Simulation summary

tetragonal Hg2Mg (space group I4/mmm), (110) face, 13.8 Å thick by DFT-PBE -> workfunction 3.96 eV
Sn2CGe (space group R3m) by DFT-PBEsol (remark: without LO-TO splitting) -> highest-frequency Γ mode without LO–TO splitting 524 cm-1
orthorhombic Al3InSb4 (space group Pmm2) by DFT-PBE -> cell volume per atom 31.7 Å3/atom
trigonal WTiNaO4 (space group P3m1), 2D sheet, number of layers: 1 by optB86b-vdW (remark: doubtful) -> workfunction 6.80 eV
In2GaAsP2 (space group Cc) by DFT-PBEsol -> mass density 4.966 g/cm3, avg. NN distance r_NN 2.434 angstrom, a-axis lattice constant 12.29 angstrom, b-axis length 7.082 angstrom, lattice constant c 6.706 angstrom, β (conventional cell) 90.11 degrees
orthorhombic indium(I) chloride (space group Cmcm), (100) face, 6.4 Å thick by DFT (LDA) -> calculated bandgap 1.84 eV
monoclinic ScLuSi2O7 (space group C2), neutral H at an interstitial site, 33-atom host supercell by DFT-PBEsol -> displacement d_max of the most displaced host atom 0.628 angstrom
trigonal AlGaNAs (space group P3m1), (11-20) face, 5.4 Å thick by DFT-PBE -> ionisation energy 5.11 eV
orthorhombic MoSSe (space group Pnma), 2D sheet, 2-layer-thick film by HSE06@PBE -> ionisation energy 5.41 eV
Cd2SeTe (space group Pmn21) by DFT-PBEsol -> cell volume per atom 31.1 Å3/atom
Ga2PSb (space group P3m1), S substituting for Sb, 1 in 9 by DFT (LDA) (remark: doubtful) -> electronic DOS in a window of about ±0.4 eV centered on the Fermi energy 0.126 states/eV per atom
hexagonal WSeTe (space group P-6m2) by PBE+D3(BJ) -> a-axis lattice constant 3.385 angstrom, lattice constant c 13.28 angstrom
rhombohedral GeSiCSn (space group R3m), Sb substituting for Ge (3-fold site), site fraction 1/8 by DFT-PBE -> a-axis lattice constant 3.787 angstrom, lattice constant c 37.87 angstrom, average nearest-neighbor distance at the 3-coordinate dopant site 2.553 angstrom, relative change in volume per atom 3.006 %
zinc-blende scandium nitride (space group F-43m) by MS2 -> calculated bandgap 2.61 eV [observed: ScN (Fm-3m): band gap = 0.9 eV]
trigonal ZnMgTe2 (space group P3m1), (11-20) face, 11.2 Å thick by PBE0@PBE -> calculated bandgap 3.46 eV
hexagonal LaAuO2 (space group P6_3/mmc), Hg substituting for La, site fraction 1/8 by PET-OMat-S+D3(BJ) (machine-learned potential) -> ΔE_sub 8.93 eV